Computed values

| Formula | Symmetry | Theory | Reflectance at 450 nm [%] | Reflectance at 550 nm [%] | Reflectance at 633 nm [%] | Reflectance at 650 nm [%] |
|---|---|---|---|---|---|---|
| NiCuBi | P4/nmm, tetragonal | DFT (r2SCAN) | 47 | 58 | 56 | 55 |
| Ta5Ga3B | P63/mcm, hexagonal | DFT (r2SCAN) | 51 | 53 | 52 | 52 |
| Mg3Zn4Ga2 | C2/m, monoclinic | DFT (r2SCAN) | 79 | 76 | 72 | 71 |
| YSc3Ag2 | Pmc21, orthorhombic | DFT (r2SCAN) | 49 | 48 | 52 | 53 |
| SrLa2Si2 | P4/mbm | DFT (r2SCAN) | 48 | 46 | 52 | 52 |
| Nd5Co19B6 | P6/mmm, hexagonal | DFT (r2SCAN) | 54 | 56 | 58 | 59 |
| AgAu4Zn15 | P4/mmm, tetragonal | DFT (r2SCAN) | 79 | 82 | 84 | 84 |
| LaAg6Zn2 | P4/mmm | DFT (r2SCAN) | 71 | 74 | 78 | 79 |
| Li2AgZnF8 | Cmmm, orthorhombic | DFT (r2SCAN) | 11 | 15 | 16 | 16 |
| Sr2Pd3Sb2 | C2/m | DFT (r2SCAN) | 40 | 43 | 45 | 46 |
| CaPtSn | P-62m | DFT (r2SCAN) | 45 | 56 | 52 | 53 |
| Y2NiGe6 | Amm2, orthorhombic | DFT (r2SCAN) | 56 | 58 | 59 | 59 |